compound, symmetry, system, method, remark, result
Ni3In4, C2/m, -, DFT-r2SCAN, -, density of states within about 0.2 eV of the Fermi level 0.523 states/eV per atom
Pt₂Se₃Te, #6, "neutral V_Se defect (site 3 of 3), 24 atoms per supercell", DFT (LDA), -, density of states within about 0.4 eV of the Fermi level 0.366 states/eV per atom
SnPb₃TeSSe₂, #12, -, SevenNet-0 (machine-learned potential), -, shear modulus (Hill average) 17.68 GPa; Young's modulus (Hill average) 46.16 GPa; highest zone-centre vibration of the computed cell 177.1 cm⁻¹; Poisson's ratio (Hill average) 0.306; longitudinal speed of sound in a polycrystal 2.938 km/s; transverse speed of sound in a polycrystal 1.555 km/s
nickel(II) telluride (NiTe), #160, "(112̄0) face, 20.7 Å thick layer", DFT-r2SCAN, -, surface energy 0.50 J/m²
hexagonal lithium peroxide, -, "Sc_Li defect (site 1 of 2), 1/16 substitution", DFT-HSE06, -, lattice constant a 3.120 Å; lattice constant c 8.139 Å; mean distance from the doped site to its 6 nearest neighbours 2.120 Å; change in volume per atom 6.761 %
Pt3Ge2Si2, P-1, "Ga substituting for Ge, 1 in 10", DFT-r2SCAN, -, density of states within about 0.4 eV of the Fermi level 0.291 states/eV per atom
Ag2Zn2TeO6, C2/m, "(010) surface, 13.8 Å film", DFT-HSE06, -, theoretical smallest direct gap 2.417 eV
AlV₈Ge₂, #12, "(001) face, 11.2 Å thick layer", DFT-PBEsol, -, mean distance to the nearest neighbour 2.457 Å; distance between the film's outermost nuclei 10.46 Å; shortest distance between two atoms 2.368 Å
ScAgGa, P-6m2, -, DFT-r2SCAN, -, density of states within about 0.4 eV of the Fermi level 0.600 states/eV per atom
PdScP, #62, "neutral Pd_P defect, 24-atom simulation cell, with respect to the elemental phases", BEEF-vdW, doubtful: it includes the strain energy of another functional's geometry, formation energy 2.44 eV
NiCo₂VSi₅, #156, "(112̄0) face, 7.5 Å thick layer", SevenNet-0 (machine-learned potential), -, surface energy 1.42 J/m²
Al₃InP₄, #25, -, DFT-PBEsol, -, shear modulus (Hill average) 41.86 GPa; Young's modulus (Hill average) 107.2 GPa; Poisson's ratio (Hill average) 0.281; Vickers hardness (empirical estimate) 6.321 GPa; longitudinal speed of sound in a polycrystal 6.681 km/s; transverse speed of sound in a polycrystal 3.689 km/s
rutile tungsten dioxide, -, "(101) face, 7.1 Å thick layer", DFT-r2SCAN, -, density of states within about 0.2 eV of the Fermi level 0.303 states/eV per atom
α-iron disilicide, -, "Na_Fe defect, 5.56% Na-doped", DFT-r2SCAN, -, lattice constant a 2.696 Å; lattice constant c 5.134 Å; mean distance from the doped site to its 8 nearest neighbours 2.496 Å; change in volume per atom 1.744 %
TiRb₂Br₂Cl₄, #139, -, DFT-r2SCAN, doubtful, hole mass (harmonic mean over directions) 1.353 m_e
HfNi6Sn, P4/mmm, "neutral Sn vacancy, 32-atom cell", DFT-PBEsol, -, density of states within about 0.4 eV of the Fermi level 0.948 states/eV per atom
ThSi2-type yttrium disilicide, -, "(110) face, 13.8 Å thick layer", r²SCAN+SOC, -, density of states within about 0.2 eV of the Fermi level 0.432 states/eV per atom
Ca₂Sr₃Ba₄, #12, "(010) face, 10.0 Å thick layer", vdW-DF3-opt2, doubtful: it includes the strain energy of another functional's geometry, surface energy 0.40 J/m²
Pt₂B, #194, -, r²SCAN+SOC, -, density of states within about 0.4 eV of the Fermi level 0.480 states/eV per atom
Sc4RhPdGa2, R-3m, "Y substituting for Sc (next to 4 Ga, 3 Pd and 1 Rh), 1 in 16", DFT-HSE06, -, density of states within about 0.4 eV of the Fermi level 0.470 states/eV per atom
Ru5Ni, R32, "(10-10) surface, 6.6 Å film", BEEF-vdW, -, theoretical band gap 0.00 eV
Al₃AsSb₂, #119, "(100) face, 10.6 Å thick layer", TASK, -, ionization potential 5.15 eV
CrB-type strontium monogermanide, -, "Ca_Sr defect, 1/16 substitution", DFT-r2SCAN, -, substitution energy 0.04 eV
CdV₂Cl₆, #12, -, rVV10, not the ground state; without LO-TO splitting, highest zone-center phonon frequency 273 cm⁻¹